DFT results

PET-OMat-S (machine-learned potential) predicts that FeCo3Ni in Cm (remark: without LO-TO splitting) has a top zone-centre optical mode of 266 cm^-1.